Simulation summary

## antipolar orthorhombic (Pbca) Hf<sub>0.5</sub>Zr<sub>0.5</sub>O<sub>2</sub> doped with 18.8 cat.% Tm, charge-compensated by oxygen vacancies on 4.69% of the O sites, relaxed lattice parameters and positions (zero stress), one Hf<sub>13</sub>Zr<sub>13</sub>Tm<sub>6</sub>O<sub>61</sub> SQS, no configurational averaging
r2SCAN+rVV10 results
remark: a more distorted form of the stress-free antipolar phase is lower
mean Bader charge of Tm: 2.21 e
mean Bader charge of Hf: 2.72 e
mean Bader charge of Zr: 2.68 e
mean Bader charge of O: -1.37 e